Simulation summary

The reaction O-[C4H12NSi]* + HfCl4 → O-HfCl3* + [C4H12NSi]Cl at a full inhibitor layer of bis(dimethylamino)dimethylsilane (bound by SiMe2(NMe2)2 + H* → SiC4H12N* + C2H7N; 1.8 per nm²), less one molecule per cell, on amorphous Al2O3 film surface with an areal OH density of 7.2/nm² (1.11 nm² surface unit cell, gas-phase pressure of 10 Pa) was studied in transition-state theory on r2SCAN+rVV10 (remark: not checked against measurements; an unconfirmed saddle; one patch of a glass that a learned potential made; the slab has a lower form; with estimated vibrations), where its log10 of the prefactor of the reaction from the adsorbed state in s⁻¹ at 250 °C equals 13.1 and its log10 of the surface reaction rate constant relative to the adsorbed state, k in s⁻¹, T = 250 °C equals -13.1.
Within DFT (PBEsol), the (401) cubic Ir surface (Fm-3m) (stepped surface with (100) terraces, unreconstructed) (remark: not checked against measurements) is found to have a surface formation energy of 3.5 J/m2.
CH3N(CH)CH adsorbed on Al/Ir-terminated IrAl(110) was studied in rev-vdW-DF2 (remark: this method missed its lab check), where its E_f [CH4(g)/NH3(g)/H2(g) reference] equals 2.77 eV.
Within r2SCAN+rVV10, germanium-doped Hf0.5Zr0.5O2 in the polar Pca2_1 phase, Ge on 6.25% of cation sites (film constrained in plane to the (001) net of the polar phase, biaxially strained by -1%, own lowest-energy orientation, alloy modeled by one Hf15Zr15Ge2O64 SQS) is found to have an O effective coordination number of 3.3 and a mean bond length around O of 2.106 Å.
Within TASK, an N dangling bond (back-bonded to two Si) near the SiO2/Si3N4 interface (d_int = 3.7 Å (in a-Si3N4, from interface #2)) (remark: one site in one model; the glass itself may hold the carrier; the same calculation in HSE06 missed its lab check) is found to have a Fermi level above the amorphous Si3N4 VBM at which charge states 0 and -1 have equal formation energy of 0.58 eV.
Within r2SCAN+rVV10, monoclinic (P21/c) ZrO2 with N on 3.12% of the anion sites and compensating vacancies on 1.56% of the O sites (clamped to the polar phase's (001) plane at +2% biaxial strain, in its own lowest orientation, Zr32O61N2 cell) is found to have a Zr effective coordination number of 6.6, a mean bond length around Zr of 2.141 Å, a N effective coordination number of 3.8, a mean bond length around N of 2.143 Å, an O effective coordination number of 3.4 and a mean bond length around O of 2.142 Å.
the gas-phase DEA reaction FeOBr + e⁻ → FeBr + O⁻ was studied in PBE0-D3(BJ)//ωB97X-D3(BJ) (remark: not checked against measurements; a ground state's spin is unsure), where its thermochemical onset at 0 K equals 3.10 eV.
Within optB86b-vdW, an antiparallel bilayer of boron phosphide on WS2 midway between AbA Ba and AbA Cb stacking (sites labeled bottom to top, uppercase for anions and lowercase for cations, strained to the same lattice parameter) (remark: not checked against measurements) is found to have a potential step (top vacuum minus bottom vacuum) of 147.6 mV.
an isolated system of one neutral molybdenum atom and one neutral cesium atom (lowest of the calculated electronic states) was studied in scalar-relativistic r2SCAN, where its relative energy E_rel of the second-lowest vs. the lowest electronic configuration found at 1.2 Å equals 0.13 eV, its relative energy E_rel of the second-lowest vs. the lowest electronic configuration found at 1.3 Å equals 0.08 eV, its relative energy E_rel of the second-lowest vs. the lowest electronic configuration found at 1.4 Å equals 0.52 eV, its relative energy E_rel of the second-lowest vs. the lowest electronic configuration found at 1.5 Å equals 0.40 eV, its relative energy E_rel of the second-lowest vs. the lowest electronic configuration found at 1.6 Å equals 0.09 eV and its relative energy E_rel of the second-lowest vs. the lowest electronic configuration found at 1.8 Å equals 0.30 eV.
Within r2SCAN meta-GGA, hydrogen interstitial defect in a-Ga-Zn-O, Ga/Zn = 5/1 (q = -1, H–Ga = 1.60 Å, H–Zn = 2.05 Å, nearest O at 2.47 Å from H) (remark: a learned potential made the glass; this method's wavenumbers just missed their lab check) is found to have an ω_max of H (harmonic) of 1736 cm⁻¹ and a q_Bader(H) of -0.42 e.
the bond scission of adsorbed CH3CHCH that gives CH3CHC* and H* on cobalt (0001) was studied in optB88-vdW//rev-vdW-DF2 (remark: the same calculation in rev-vdW-DF2 missed its lab check), where its activation barrier relative to the adsorbed reactant equals 0.27 eV.
interstitial H in amorphous In-Ga-Zn oxide (In:Ga:Zn = 1:2:1) (mean over samples) was studied in HSE06 + transition-state theory with r2SCAN prefactors (remark: a learned potential made the glass; the activation energy is too high, to judge by measurements), where its base-10 logarithm of the defect diffusivity in cm²/s at 100 °C, Fermi energy at the conduction band edge, with trapping at charge -1 equals -19.0, its base-10 logarithm of the defect diffusivity in cm²/s at 200 °C, Fermi energy at the conduction band edge, with trapping at charge -1 equals -15.3, its base-10 logarithm of the defect diffusivity in cm²/s at 300 °C, Fermi energy at the conduction band edge, with trapping at charge -1 equals -12.9 and its base-10 logarithm of the defect diffusivity in cm²/s at 400 °C, Fermi energy at the conduction band edge, with trapping at charge -1 equals -11.2.
H3O⁺-mediated Si–N hydrolysis in the SiN_x cluster model Si(NH2)3-NHSi(NH2)3 in aqueous acid (3 extra explicit H2O, [etchant] = 1 M, associative pathway) was studied in ωB97M-V/SMD//B3LYP-D4 (remark: this method missed its lab check), where its ΔE(IM3, adduct) relative to separated reactants equals -187.5 kJ mol⁻¹, its electronic energy of the fourth transition state relative to the separated reactants (2 H transfers) equals -108.7 kJ/mol, its electronic energy change from the separate reactants to the fourth intermediate (adduct) equals -116.4 kJ mol⁻¹, its electronic energy of the fifth transition state relative to the separated reactants (H transfer) equals -107.5 kJ/mol, its electronic energy ΔE of intermediate 5 (adduct) with respect to the free reactants equals -158.7 kJ mol⁻¹ and its electronic energy of the sixth transition state relative to the separated reactants (Si-N breaks) equals -119.6 kJ/mol.
the 8-cation-layer free-standing (10-10) slab of hexagonal wurtzite GaN (P63mc) (nothing adsorbed on either face) was studied in r2SCAN+rVV10 (remark: this method missed its lab check), where its interlayer relaxation between cation layers 1 and 2 relative to the bulk (numbered from the surface, averaged over both faces) equals -2.7 %, its interlayer relaxation between cation layers 2 and 3 relative to the bulk (numbered from the surface, averaged over both faces) equals -0.5 %, its interlayer relaxation between cation layers 3 and 4 relative to the bulk (numbered from the surface, averaged over both faces) equals -0.2 % and its interlayer relaxation between cation layers 4 and 5 relative to the bulk (numbered from the surface, averaged over both faces) equals -0.2 %.
Within transition-state theory on optB88-vdW//r2SCAN+rVV10 (no better than guessing on published processes), the initial uptake of tricarbonyl(trimethylenemethane)ruthenium after the inhibitor hexanethiol (100 Pa; a full layer wherever it stays) on clean TiN(100) vs. amorphous Si3N4 (4.3 NH2/nm², 4.3 NH/nm²) (gas-phase precursor at a pressure of 10 Pa) (remark: r2SCAN+rVV10 missed its lab check on sticking probabilities; first steps on ideal surfaces, not a film's selectivity; one patch of a glass that a learned potential made; the limits are for a further step that takes 1 s or no time; the slab has a lower form; this approach missed its lab check on selectivity; uptake on Si3N4 is rough; uptake on TiN(100) may be too low) is found to have a lower end of the estimated range of log10 of the TiN(100) versus Si3N4 uptake-rate ratio at 150 °C of -76.8, a lower end of the estimated range of log10 of the TiN(100) versus Si3N4 uptake-rate ratio at 250 °C of -62.5, an upper estimate of the log10 relative uptake rate, TiN (100) versus Si3N4, at 150 °C of -72.0 and an upper estimate of the log10 relative uptake rate, TiN (100) versus Si3N4, at 250 °C of -57.2.
Within RPBE on rescaled PBEsol geometries, a freestanding 2.99 nm (110) film of cubic CoAl (Pm-3m) (15-atomic-layer film with current flowing along [001] at 300 K) (remark: not checked against measurements) is found to have a width-normalized ballistic conductance at ΔEF = -0.2 eV of 19.8 G₀/nm, a width-normalized ballistic conductance at ΔEF = -0.1 eV of 19.0 G₀/nm, a width-normalized ballistic conductance at ΔEF = +0.1 eV of 22.7 G₀/nm and a width-normalized ballistic conductance at ΔEF = +0.2 eV of 29.0 G₀/nm.
Within optB88-vdW//rev-vdW-DF2, MoF3(ads) on Mo(110) (remark: the same calculation in rev-vdW-DF2 missed its lab check on binding energies; some starts fell apart, so it may be short-lived) is found to have a harmonic-oscillator adsorption free energy at 10 Pa, 200 °C of -2.83 eV, a harmonic-oscillator adsorption free energy at 10 Pa, 300 °C of -2.55 eV and a harmonic-oscillator adsorption free energy at 10 Pa, 400 °C of -2.27 eV.
Within r2SCAN+rVV10, the reaction HfCp(NMe2)3 → Hf(C5H5)(NMe2)2* + NMe2* (HfCp(NMe2)3 = (cyclopentadienyl)tris(dimethylamido)hafnium) on bare copper(111) (simulation cell cross-section 0.88 nm²) (remark: crowded by its periodic images) is found to have a Bader charge on the reacting Hf atom in the transition state of 2.19 e and a Bader charge on the reacting N atom in the transition state of -1.11 e.
Within PBE0-D3(BJ)/SMD//B3LYP-D4, the Si-N cleavage reaction in silicon nitride wet etching by aqueous H2F3⁻ (model cluster SiF3-NHSiH3) (3 extra explicit H2O, [etchant] = 1 M, associative pathway) (remark: this method missed its lab check) is found to have a ΔG(separated reactants → reactant complex) at 25 °C of 24.9 kJ mol⁻¹, a ΔG_TS1 referenced to the separate reactants (Si–F bond making and H transfer, T = 25 °C) of 33.4 kJ mol⁻¹, a ΔG of the first intermediate (adduct) vs. separated reactants at 25 °C of -17.3 kJ mol⁻¹, a TS2 free energy referenced to the free reactants (H-transfer step, T = 25 °C) of -3.0 kJ mol⁻¹, a second-intermediate free energy referenced to the free reactants (adduct, 25 °C) of -16.7 kJ mol⁻¹ and a TS3 free energy referenced to the free reactants (Si-O bond making, 25 °C) of -5.1 kJ mol⁻¹.
Within transition-state theory on r2SCAN+rVV10, the reaction RuO4 → RuO4* (between the inhibitors) at a full inhibitor layer of benzotriazole (bound by benzotriazole → C6H4N3* + ½ H2; 5.0 per nm²), less one molecule per cell, on bare TiN(100) (1.78 nm² cell, gas at 10 Pa) (remark: not checked against measurements; from a constrained structure, not a true saddle; the adsorbed precursor is ionized, so this holds only at about one per cell; the top may be a constrained point on the way into the layer; with estimated vibrations) is found to have a log10 of the net rate per site in s⁻¹ at 150 °C, ignoring competing reactions of -2.6, a log10 of the net rate per site in s⁻¹ at 250 °C, ignoring competing reactions of -2.0 and a log10 of the net rate per site in s⁻¹ at 350 °C, ignoring competing reactions of -1.6.
an O vacancy holding one H in amorphous InGaZnO4 of low density (4.75 g/cm³) was studied in DD-PBE0 (remark: a learned potential made the glass; not checked against measurements; some of its traps are shallow in r2SCAN, and may ionise in a larger cell), where its SD of the (+1/-1) CTL over sites equals 0.28 eV and its standard deviation among sites of the charge-state transition level (+1/-1), after any energetically downhill hop in either charge state equals 0.26 eV.
the gas-phase reaction MoOCl4 + SiH(OSiH3)3 → MoH(O)Cl3 + SiCl(OSiH3)3 (second reactant: a molecular model of a hydride; surface modeled: silica) was studied in ωB97M-V//ωB97X-D3(BJ) (remark: not checked against measurements; part of the path wasn't followed, so the barrier may be higher), where its activation enthalpy at 298 K relative to the separated reactants on the singlet surface equals 52.5 kJ mol⁻¹.
perovskite SrTiO3 with 1 In for Ti and 1 interstitial H in 8 formula units (lowest arrangement found, stress-free, space group P1) was studied in r2SCAN+rVV10 (remark: not checked against measurements), where its fraction of O character at the top of the valence band equals 0.97 and its Ti contribution to the conduction band minimum equals 0.95.
Within PBEsol ΔSCF on r2SCAN+rVV10 geometries, an O atom (bonded to C; O-C 1.17 Å) of intact adsorbed Co(CO)3(NO) on clean NiAl(110) (surface concentration Γ = 1.08 nm⁻²) (remark: not checked against measurements) is found to have a BE(O 1s) + Φ(adsorbate-free surface) − BE(O 1s, O bonded to C in Co(CO)3(NO) gas) of -3.82 eV.
the fragmentation of adsorbed SiH2N(CH3)2 into N(CH3)2 and SiH2 adspecies on Si-terminated NiSi2(111) was studied in optB88-vdW//rev-vdW-DF2 (remark: not checked against measurements), where its ΔE_rxn (species adsorbed separately) equals 0.05 eV.
Within r2SCAN meta-GGA, h-BN-like GaN with 8.33% La substitution on the cation sublattice, layers constrained to be planar (fully relaxed, single Ga44La4N48 SQS) (remark: not checked against measurements) is found to have an energy above the wurtzite phase of 438.1 meV per formula unit.
The reaction O-GaEt2* + H2O → O-GaEt(OH)* + C2H6 (co-reactant's ligand exchange; following O-H* + GaEt3 → O-GaEt2* + C2H6; the grafted Ga is bonded to one O and one OH of the surface) on hydroxylated β-Ga2O3(010) with 5.8 terminal and 5.8 bridging OH/nm² (periodic surface cell, 1.37 nm²) was studied in HSE06-D3(BJ)//r2SCAN+rVV10 (remark: r2SCAN+rVV10 missed its lab check on barriers; a higher saddle may lie on the way; a lower path may exist; the barrier may be largely the molecule's release from another site), where its forward reaction barrier from the adsorbed state equals 1.48 eV, its saddle-point energy relative to the separated reactants equals 0.70 eV and its reverse activation energy from the adsorbed products equals 1.93 eV.
ZnO (P63mc) with Ge on 2.78% of the Zn sites (1.2×10²¹ cm⁻³) (periodic array of neutral dopants, at the undoped r2SCAN lattice, no spin-orbit coupling) was studied in HSE06 on r2SCAN geometries (remark: not checked against measurements), where its ratio of free-electron concentration to dopant concentration equals 2 and its computed band gap Eg of the undoped host equals 2.514 eV.
the dissociative attachment process e + SiOI2 → O + SiI2⁻ in the gas phase was studied in B2GP-PLYP-D3(BJ)//ωB97X-D3(BJ) (remark: not checked against measurements), where its thermochemical onset at 0 K equals 3.77 eV.
An added C atom (bonded to 3 Si at 1.74 to 1.81 Å; 2.7 Å into the amorphous SiO2 from the electrode's outer plane) at C on O's site (2.7 Å into the amorphous SiO2 from the electrode's outer plane) in a stack of a-SiO2 between two TiN(001) contacts (1.7 extra O/nm²) was studied in PBEsol ΔSCF on r2SCAN geometries (remark: atoms' shifts narrowly missed their lab check; one small model of the interface; atoms move off their sites; the oxide's binding energies are probably too high), where its EB(C 1s) relative to EF, calibrated to one measured peak equals 282.19 eV.
The reaction [C5H7O2]* + HfCl4 → Cl* + [C5H7O2]HfCl3* at a full inhibitor layer of acetylacetone (enol) (bound by Hacac + OH* → C5H7O2* + H2O; 2.8 per nm²) on model of the native oxide film on cobalt, wurtzite CoO(0001) with bridging OH at a surface density of 5.7 nm⁻² (simulation cell cross-section 1.40 nm²) was studied in HSE06-D3(BJ)//r2SCAN+rVV10 (remark: not checked against measurements; from a constrained structure, not a true saddle), where its ETS − E(separated reactants) equals -1.79 eV and its transition-state energy relative to the adsorbed state equals 0.59 eV.
SiCl4(ads) on W(110) was studied in rev-vdW-DF2, where its shortest Cl–W bond length between adsorbate and surface equals 2.76 Å and its longest chlorine-silicon bond length in the adsorbate equals 2.07 Å.